beta-Mg2P2O7 (C2/m, no. 12) | GGA-PBEsol | me* 0.46 mₑ